Calculated properties

HSE06 ΔSCF on r2SCAN+rVV10 geometries run on a-HfO2 (6.7 OH/nm²), surface Hf atom (bonded to 6 O, and to 2 O of the adsorbate; 3.1 Å below the adsorbate-free surface's top heavy atom) beside reacted CF3COOH (split into C2F3O2 (on Hf) and H (on O)), adsorption density 0.84 nm⁻² (remark: its lab check passed, but had no case like this; one small patch, and a learned potential made the glass; its calibration, in a metal, may not carry over; other products may be lower; less sure for a transition metal in a compound) finished: binding energy E_b of the hafnium 4f7/2 level with respect to the vacuum level of the surface without adsorbates (calibrated to one measured line) = 21.02 eV